Computed values

With Stillinger-Weber (force field), we obtain for CdHgS$_2$ (space group Cm) a mean atomic volume of 25 Å^3/atom.

Calculations on Mn6In2N (space group P4/mmm) with r²SCAN yield a mean atomic volume of 15 Å^3/atom.